formula & symmetry & method & remark & result \\
\hline
Cs4KH5 & R-3m & PET-OMat-S (machine-learned potential) & - & C44 8.03 GPa; ν_H 0.210; polycrystalline longitudinal sound velocity 2.509 km/s; transverse wave speed c_T in a polycrystalline solid 1.520 km/s; Debye temperature (elastic) 158.9 K \\
Cd5Se4Te & I-4 & bond-order (force field) & - & C44 26.87 GPa; ν_H 0.337; polycrystalline longitudinal sound velocity 3.453 km/s; transverse wave speed c_T in a polycrystalline solid 1.713 km/s; Debye temperature (elastic) 186.9 K \\
Co4PtNi4 & I4/mmm & EAM (force field) & - & C44 104.3 GPa; ν_H 0.337; polycrystalline longitudinal sound velocity 5.029 km/s; transverse wave speed c_T in a polycrystalline solid 2.497 km/s; Debye temperature (elastic) 372.3 K \\
Ti2InS & R3m & PET-OMAD-S (machine-learned potential) & - & C44 71.35 GPa; ν_H 0.275; polycrystalline longitudinal sound velocity 5.492 km/s; transverse wave speed c_T in a polycrystalline solid 3.061 km/s; Debye temperature (elastic) 393.2 K \\
Ag2Cu3 & I4/mmm & PET-OMAD-S (machine-learned potential) & - & C44 71.74 GPa; ν_H 0.385; polycrystalline longitudinal sound velocity 4.219 km/s; transverse wave speed c_T in a polycrystalline solid 1.827 km/s; Debye temperature (elastic) 258.2 K \\
Cr2MoVN4 & P-6m2 & MACE-MPA-0 (machine-learned potential) & - & C44 128.2 GPa; ν_H 0.301; polycrystalline longitudinal sound velocity 8.344 km/s; transverse wave speed c_T in a polycrystalline solid 4.450 km/s; Debye temperature (elastic) 712.9 K \\
Nb2Mn3Ge & R-3m & DFT-r2SCAN & doubtful & C44 93.74 GPa; ν_H 0.189 \\
Ta2Pd3 & I4/mmm & SevenNet-l3i5 (machine-learned potential) & - & C44 51.72 GPa; ν_H 0.401; polycrystalline longitudinal sound velocity 4.076 km/s; transverse wave speed c_T in a polycrystalline solid 1.655 km/s; Debye temperature (elastic) 220.2 K \\